With DFT (r2SCAN), we obtain for a (10-12)-oriented hexagonal LaCuSn surface [P6_3/mmc] a ΔE_ads of undissociated CH4 at the r²SCAN level of -0.23 eV and a final-state energy for CH4 dissociation onto adjacent sites (r2SCAN) of -0.31 eV. With DFT (r2SCAN), we obtain for a (112)-oriented tetragonal ThIrP surface [I4_1md] a ΔE_ads of undissociated CH4 at the r²SCAN level of -0.22 eV. With DFT (r2SCAN), we obtain for a (001)-oriented tetragonal ThCo2Si2 surface [I4/mmm] a ΔE_ads of undissociated CH4 at the r²SCAN level of -0.13 eV. With DFT (r2SCAN), we obtain for the (112) surface of YNiP [I41md] a ΔE_ads of undissociated CH4 at the r²SCAN level of -0.16 eV and a final-state energy for CH4 dissociation onto adjacent sites (r2SCAN) of -0.14 eV. With DFT (r2SCAN), we obtain for a (001)-oriented tetragonal Sc2Ni2PbBi surface [P-4m2] a ΔE_ads of undissociated CH4 at the r²SCAN level of -0.20 eV. Calculations on the (10-12) surface of HoCuPb [P63mc] with DFT (r2SCAN) yield a ΔE_ads of undissociated CH4 at the r²SCAN level of -0.25 eV. With DFT (r2SCAN), we obtain for a (110)-oriented L21 Pd2HfAl surface a ΔE_ads of undissociated CH4 at the r²SCAN level of -0.35 eV and a final-state energy for CH4 dissociation onto adjacent sites (r2SCAN) of -0.45 eV. With DFT (r2SCAN), we obtain for a (11-21)-oriented hexagonal DyNiAl surface [P-62m] a ΔE_ads of undissociated CH4 at the r²SCAN level of -0.24 eV. Calculations on a (010)-oriented orthorhombic YPd surface [Cmcm] with DFT (r2SCAN) yield a ΔE_ads of undissociated CH4 at the r²SCAN level of -0.13 eV. Calculations on a (112)-oriented tetragonal ThCoP surface [I4_1md] with DFT (r2SCAN) yield a ΔE_ads of undissociated CH4 at the r²SCAN level of -0.19 eV and a final-state energy for CH4 dissociation onto adjacent sites (r2SCAN) of -0.57 eV. Calculations on a (10-12)-oriented hexagonal LaNiP surface [P6_3/mmc] with DFT (r2SCAN) yield a ΔE_ads of undissociated CH4 at the r²SCAN level of -0.17 eV and a final-state energy for CH4 dissociation onto adjacent sites (r2SCAN) of -0.09 eV. Calculations on a (10-12)-oriented trigonal Nd2CuAgPb2 surface [P3m1] with DFT (r2SCAN) yield a ΔE_ads of undissociated CH4 at the r²SCAN level of -0.26 eV.